Computed values

Within an index that was given by hand, Ag3Ge5P6 (No. 217) (gap: HSE06, wavelength: 365, period: 100, width: 30, height: 150) (remark: with an index that was given by hand) is found to have a polarization extinction ratio (PER) of the wire grid at 365 nm of 59.2 dB, a wire-grid transmission for the passed polarisation at 365 nm of 58 %, a film refractive index at 365 nm of 3.96 and an extinction coefficient κ of the film at a wavelength of 365 nm of 2.38.
Within r2SCAN+U, O12Rb2TeV2W (No. 5) is found to have a modulus of rigidity (G) of 46 GPa and a Young's modulus of 118 GPa.
Within r2SCAN, V3W (No. 225) is found to have a maximum local moment m_max of 0.96 μ_B, a saturation magnetic polarisation Js of 0.00 T, an abs(P(EF)) of 0.00 % and an energy gain of the FM state over the most stable alternative spin configuration of -15 meV per magnetic atom.
Pb3Sn2 (No. 63) was studied in r2SCAN, where its mean atomic volume equals 30 Å³ per atom.
AsGa2GeSb (No. 44) was studied in HSE06, where its calculated minimum direct band gap equals 0.69 eV.
Within r2SCANh, N2OSrW (No. 33) (remark: without LO-TO splitting) is found to have a highest-frequency Γ mode without LO–TO splitting of 1071 cm-1.
Within Boltzmann equation in r2SCAN+U, spinel Fe2O4Zn (No. 227) (temperature: 300) is found to have a r2SCAN+U BTE mode-averaged phonon linewidth normalized by frequency at 300 K of 1.86 % and a proportion of κ_lat due to intermode phonon tunnelling at 300 K (Boltzmann transport, r²SCAN+U) of 2.99 %.
Within r2SCAN, Al3N7OP2Si (No. 6) is found to have a B0 of 207 GPa.